| Crystal | Symmetry | Case | Functional | Remark | Result | observed |
|---|---|---|---|---|---|---|
| RuO2 | P42/mnm | As substituting for Ru, 1 in 8 | r2SCAN | - | energy of substitution 0.1 eV | - |
| Ir3Mn | Pm-3m, #221 | - | PBEsol+DMFT | - | long-time d-shell moment in the paramagnet (maximum over sites) 1.706 Bohr magnetons; max. instantaneous d moment 2.598 Bohr magnetons; m*/m_band 2.388 | - |
| AuCo2Zr2 | P4/mbm, #127 | neutral Co antisite on the Zr site (Co_Zr), pure-element reservoirs, 30-atom supercell | PBEsol | - | E_f 2.4 eV | - |
| Sn2LaLi | Cmcm, #63 | - | HSE06 | doubtful: it includes the strain energy of another functional's geometry | formation energy per atom -0.7 eV per atom | - |
| CsPH | P1, #1 | Rb atom occupying a Cs lattice site (Rb_Cs) (10-fold site), 1 of 12 replaced | DD-r2SCANH | - | calculated largest energy gap near the Fermi level 3.860 eV; calculated ε(lowest unoccupied) − ε(highest occupied) 3.860 eV | - |
| (001) AuNa2RbO2 surface | Pnnm, #58 | 10.1 Å thick film | HISS+SOC | - | conduction band minimum below the vacuum level 1.7 eV | - |
| Li2O | P42/mnm, #136 | - | LDA | doubtful: it includes the strain energy of another functional's geometry | formation energy per atom -2.0 eV per atom | Li2O (Fm-3m): formation enthalpy = -599 kJ/mol (298 K) |
| Sc2SSe2 | Immm, #71 | As atom occupying a Se lattice site (As_Se), 10% As-doped | LDA | doubtful: the moment doesn't fit the electron count, so bands are partly filled on this k-mesh | calculated ε(lowest unoccupied) − ε(highest occupied) 0.000 eV | - |
| GaZn2Ir4Ti | P4/mmm, #123 | neutral vacancy on the Ga sublattice (V_Ga), pure-element reservoirs, 32-atom supercell | PBEsol | - | E_f 3.6 eV | - |
| LiLa2SbO6 | P21/c | (010) surface, 5.7 Å film | PBEsol | - | conduction band minimum below the vacuum level 3.2 eV | - |
| (010) HfTlSe2Cl surface | P21/m, #11 | 11.3 Å thick film | HSE06 | - | ionisation energy 6.0 eV | - |
| (110) HgMgSe2 surface | I-42d, #122 | 10.6 Å thick film | HSE12 | - | calculated bandgap energy 2.5 eV | - |
| (100) VAgSrTe3 surface | P21/m, #11 | 7.6 Å thick film | r2SCAN | - | mean nearest-neighbour distance 2.804 Å; distance between the top and bottom atomic planes of the slab 6.507 Å; minimum interatomic distance 2.709 Å | - |
| RbCuF3 | I4/mcm | (100) surface, 11.8 Å film | PBEsol | - | surface energy 0.3 J m-2 | - |
| SnPb2MgSe2S2 | P21/m, #11 | - | AM05 | doubtful: it includes the strain energy of another functional's geometry | formation energy per atom -0.7 eV per atom | - |
| Ni5Ge2 | Cccm, #66 | neutral vacancy on the Ge sublattice (V_Ge), Ni-rich limit, 28-atom supercell | vdW-DF2 | doubtful: it includes the strain energy of another functional's geometry | E_f 0.4 eV | - |
| WNb2TaS8 | Pmm2, #25 | Sb atom occupying a S lattice site (Sb_S) (next to 1 Nb and 2 Ta), 1 of 16 replaced | SevenNet-0 (machine-learned potential) | doubtful: it includes the strain energy of another functional's geometry | energy of substitution 1.2 eV | - |
| Pd3Te2 | R32 | - | r2SCAN | - | DOS near E_F (about ±0.2 eV) 0.333 states/eV per atom | - |
| In3Al2P4As | Imm2 | - | HSE06 | - | calculated bandgap energy 2.0 eV | - |
| Ba2ThCu2Se5 | C2/m | (010) surface, 6.3 Å film | PBEsol | - | surface energy 0.8 J m-2 | - |
| Cs2SnCl2At2 | I4/mmm | (100) surface, 11.1 Å film | HSE06 | - | surface energy 0.1 J m-2 | - |
| (10-10) AuNiPd2 surface | R-3m, #166 | 4.0 Å thick film | r2SCAN | - | surface energy 1.6 J m-2 | - |
| CdK4Cl6 | R-3c, #167 | neutral vacancy on the Cl sublattice (V_Cl), simulation box of 44 atoms | r2SCAN+rVV10 | - | M_tot per cell 1 Bohr magnetons; maximum spin magnetic moment on a single atom 0.276 Bohr magnetons | - |
| (010) SnGe3Se3Te surface | Cm, #8 | 10.1 Å thick film | PBEsol | - | conduction band minimum below the vacuum level 4.2 eV | - |